First-principles data

[HSE06-D3(BJ)//r2SCAN+rVV10] clean InAs(110) surface, reaction Sb(CH3)3(g) → Sb(CH3)2* + CH3* (dissociative adsorption; Sb(CH3)2 goes to the As atom and CH3 to the In atom) at two bonded surface atoms (bare In and bare As), surface supercell of 1.57 nm² (remark: not checked against measurements): adsorption energy of the reactant before it reacts (negative values mean binding) = -1.29 eV, ΔE_rxn from the separated reactants to the product = -1.35 eV
[transition-state theory with Eckart tunneling on CCSD(T)//ωB97X-D3(BJ)] reaction of NbCl5 with CH3CH2OH to form Nb(CH3CH2O)Cl4 and HCl in the gas phase (remark: the same calculation in ωB97M-V missed its lab check on rates; overstated, as the saddle lies below the reactants; its basis overbinds saddles with such heavy atoms, so the barrier is probably too low): log10(k∞/cm³ molecule⁻¹ s⁻¹) at 100 °C = -13.7, log10(k∞/cm³ molecule⁻¹ s⁻¹) at 200 °C = -13.9, log10(k∞/cm³ molecule⁻¹ s⁻¹) at 300 °C = -13.9, log10(k∞/cm³ molecule⁻¹ s⁻¹) at 400 °C = -14.0
[rev-vdW-DF2] bond-breaking step HCHO* → HCO* + H* on oxygen-precovered ruthenium (0001), 11.8 O nm⁻², A = 1.02 nm² (remark: not checked against measurements): reaction energy at infinite separation of the adsorbed species = -0.05 eV
[ωB97X-D3(BJ)] gas-phase addition W((CH3)3CN)2(N(CH3)2)2 + HCl → W((CH3)3CNH)((CH3)3CN)(N(CH3)2)2Cl: reaction entropy change ΔS at 298 K and a pressure of 1 bar = -169.4 J/(mol K), vibrational zero-point term in ΔrH = 21.7 kJ/mol
[DFT (r2SCAN)] amorphous oxide with a metal composition of In:Ga:Zn = 4:1:1, O atom (bonded to 4 In at 2.15 to 2.47 Å), no defects, quench #6 (remark: such values missed their lab check; a learned potential made the glass): ¹⁷O NMR quadrupolar coupling parameter C_Q = -2.11 MHz, electric field gradient asymmetry parameter = 0.23
[hybrid DFT (HSE06)] zinc-blende InP (F-43m), hydrogen–vacancy complex (H_i–V_P), charge +1, spin 1/2, about Cs symmetry, nucleus: In with 4 P at 2.56 to 2.57 Å, 4.26 Å from the atom with the most spin (remark: this charge is never the stable one): net spin within the atom's Voronoi cell = 0.015 electrons, site-projected net spin of s character (PAW sphere) = 0.005 electrons, spin-up minus spin-down p occupation in the atom's PAW sphere = 0.008 electrons, Nd↑ − Nd↓ in the atom's PAW sphere = 0.003 electrons
[RPBE//r2SCAN+rVV10] pristine monoclinic ZrO2(-111), reaction Zr* + 4 Htfac(g) → Zr vacancy holding 4 H + Zr(tfac)4(g) (tfac = trifluoroacetylacetonate) at a top Zr atom (originally bonded to 6 O), cell area 1.33 nm² (remark: r2SCAN+rVV10 missed its lab check on which materials etch): net reaction energy per atom removed = -1.03 eV
[LAK on r2SCAN geometries] amorphous indium zinc oxide with an atomic In:Zn ratio of 1:1, O atom (bonded to 1 In and 2 Zn; 3.00 Å from the defect) at interstitial H (charge -1; as H on metal; nearest metals Zn at 1.6 Å, In at 2.0 Å, Zn at 2.4 Å, Zn at 2.7 Å and Zn at 3.1 Å) (remark: such values missed their lab check; a learned potential made the glass; usually not the lowest form at this charge; includes a lasting rearrangement of the glass; the sign means little, as η is near 1): ¹⁷O NMR quadrupolar coupling parameter C_Q = 1.49 MHz